Calculated properties

We ran PBE+D3(BJ) on a two-dimensional crystal of InBiSb₂Te₆ (No. 8) (2L) and found that its energy of cleavage is 0.48 J/m^2.
We ran HSE06 on V2MoO8 (P2) and found that its calculated band gap is 2.04 eV.